compound  space group  case  theory  remark  calculated band gap E_g [eV]
monoclinic PbTiSiO5  C2/c, #15  -  HSE06  -  3.2
tetragonal Ba2SeF2  I4/mmm, #139  -  HSE06  -  3.8
tetragonal HgIn2SnP4  I-42m, #121  -  HSE06  -  0.9
tetragonal CsGaGe4Se10  I-4, #82  -  HSE06  -  2.8
monoclinic K3AuO2  C2/c, #15  -  r²SCAN  -  2.0
Li4Ho3ScTe8  R-3m  -  HSE06  4f levels left out  1.4
trigonal Al3AsSe6  P31m, #157  -  HSE06  -  2.6
Ba5SrMg2Si4O16  P3m1  -  DD-RSH-CAM with spin-orbit coupling  -  8.4
orthorhombic Ga2AlAs3  Pmn21, #31  -  HSE06  -  1.9
rhombohedral Os3Te2Se6  R-3, #148  -  HSE06  -  0.0
trigonal Cs3La6Sb3TeS5  P31m, #157  -  r2SCAN+rVV10  -  0.9
rhombohedral Sr15Sn(CN2)16  R3m, #160  start: HSE06  GW (G0W0@HSE06)  -  5.2